- CaFeF$_{5}$(0 0 1) slab (P2$_{1}$/c), terminated by a half-occupied layer of F, with F, Fe, F, F, F, 2 Ca, F, F, F, Fe, F, 2 F and F beneath, from the bulk band edges: r2SCAN+U ionization energy 8.55 eV
- Rb5InPb8 (R-3m), (01-12) surface, ending in RbPb over Rb, from the bulk band edges: r2SCAN ionization energy 2.24 eV
- CaVO$_{2}$(21-34) slab (R-3m), CaVO$_{2}$-terminated, with CaVO$_{2}$ beneath, from the bulk band edges: HSE06 ionization energy 2.79 eV
- KP (P212121), (010) surface, ending in K over P and K, from the bulk band edges: HSE06 ionization energy 2.10 eV
- CrGeTe3 (R-3), (0001) surface, ending in 3 Te over Ge, from the bulk band edges: HSE06 ionization energy 5.38 eV
- sulvanite Cu3NbTe4 (P-43m), (110) surface, ending in half a plane of Cu2Te2 over CuNbTe2, from the bulk band edges: r2SCAN+rVV10 ionization energy 4.63 eV
- K$_{2}$VO$_{2}$F$_{3}$(1 0 1) slab (Pnma), terminated by 2 O, with K beneath, from the bulk band edges: r2SCAN ionization energy 6.51 eV
- LaAg$_{2}$InF$_{8}$(1 0 1) slab (P2/m), F-terminated, with F and 2 F beneath, from the bulk band edges: HSE06 ionization energy 8.21 eV
- ZrGeO$_{4}$(1 1 0) slab (I4$_{1}$/amd), terminated by 2 O, with ZrGe beneath, from the bulk band edges: HSE06 ionization energy 9.22 eV
- CdS (P63mc), (21-30) surface, ending in CdS over CdS, from the bulk band edges: r2SCAN+rVV10 ionization energy 6.41 eV; vs measured: CdS (phase not stated): ionisation energy 7.26 eV (photothreshold)
- Cd5SeS4 (R3m), (01-120) surface, ending in Cd5SeS4 over Cd5SeS4, from the bulk band edges: r2SCAN+rVV10 ionization energy 5.98 eV
- MgZn$_{2}$BeO$_{4}$(1 1 0) slab (I-42m), O-terminated, with 2 Zn beneath, from the bulk band edges: r2SCAN ionization energy 6.36 eV